First-principles data

Task: estimate the PBE0@PBE result for hexagonal TlBa2PCl2(11-20) surface (space group P-6m2) (8.9-Å-thick slab).
Answer: electron affinity 1.70 eV

Q: What does r2SCAN+rVV10+SOC give for a neutral vacancy on the Mo sublattice (VMo) in orthorhombic Ir2Ru4MoW (space group Amm2) (32-atom supercell)?
A: The density of states within about 0.4 eV of the Fermi level is 0.808 states/eV per atom.